Computed values

DFT-LDA gives Bi substituting for Te (site 2 of 4) in BaCu6SeTe6 (P2) (16.7% Bi) a calculated HOMO-LUMO gap of 0.000 eV. SOGGA predicts that Te substituting for Cl (2-fold site) in a sheet of PuCl3 (1 in 24) has a workfunction of 5.3 eV. DFT (r2SCAN) gives substitutional zinc on the lithium site (site 2 of 3) in Li5HF4 (R-3m) (sublattice concentration 1/20) a unit-cell parameter a of 2.846 Å, a c lattice constant of 36.43 Å and a per-atom volume change ΔV/V_0 of 6.783 %. SevenNet-l3i5 (machine-learned potential) gives ordered Zr0.5Ti0.5MoC2 (C2/m) an incompressibility of 261 GPa. DFT (PBEsol) gives a neutral scandium vacancy (next to 1 Sb and 5 Te) in Sc4SbTe3 (Cmmm) (32 atoms/cell) an electronic DOS in a window of about ±0.4 eV centered on the Fermi energy of 0.574 states/eV per atom. PET-OMat-S (machine-learned potential) predicts that NpI3 (P63/m) (remark: not the ground state) has a volume per atom of 40 Å³ per atom. DFT-LDA gives a nanosheet of UNI (P4/nmm) (2 monolayers) (remark: doubtful) an electronic DOS in a window of about ±0.2 eV centered on the Fermi energy of 1.908 states/eV per atom and a spin polarization ratio near the Fermi energy of 99.87 %. DFT (PBEsol) gives VZn8 (I4/mmm) a calculated band-gap energy of 0.0 eV. PBEsol+DMFT gives substitutional fluorine on the oxygen site (site 2 of 2) in In2CrAlO6 (R3) (doped with 8.33% fluorine) (remark: doubtful: the run may have ended in a false, metastable or unconverged electronic or spin state) a maximum PM-phase persistent d-shell moment of 2.931 μ_B and a max. instantaneous d moment of 3.047 μ_B. DFT (r2SCAN) gives the Co4Ni8Cu (100) surface (C2/m) (thickness t = 3.9 Å) a mean NN distance of 2.325 Å, a slab thickness between the outermost nuclei of 3.186 Å and a minimum atomic pair distance r_min of 2.247 Å. hybrid DFT (HSE06) predicts that ordered Rb2Te0.5S0.5Se2 (Cm) has a volume per atom of 36 Å³ per atom. HSE03 predicts that the Si5C3 (11-20) surface (P3m1) (thickness t = 6.3 Å) (remark: doubtful: the gap is so narrow that the bands may be crossed or inverted) has a calculated minimum vertical band gap of 0.185 eV. hybrid DFT (HSE06) predicts that substitutional cadmium on the gallium site in Mg2Zn3Ga4 (Fmmm) (sublattice concentration 1/16) has a substitutional energy of 0.0 eV. DFT (PBEsol) predicts that Ba4Au3 (P-1) (remark: doubtful: it relaxed to a cell whose proportions differ from the given one's by over 8%) has a lowest ω_opt(Γ) (< 0 if imaginary) of 29.36 cm-1. DFT (PBEsol) predicts that a neutral aluminum vacancy (next to 9 Al and 3 Cu) in TiCuAl2 (P1) (supercell size: 36 atoms, reference: pure elements) has an energy of formation of 1.4 eV. EAM (force field) predicts that Fe3Pd4Ni (I4/mmm) has a volume per atom of 13 Å³ per atom.